Computed values

Calculations on the As–Tl pair (neutral atoms, isolated) (spin-polarized (unrestricted), lowest state found) with scalar-relativistic r2SCAN yield an expectation value of S² (1.4 Å apart) of 0.00, an expectation value of S² (1.5 Å apart) of 0.00, an expectation value of S² (1.6 Å apart) of 0.00, an expectation value of S² (1.8 Å apart) of 0.00, an expectation value of S² (2 Å apart) of 0.00 and an expectation value of S² (2.2 Å apart) of 2.01.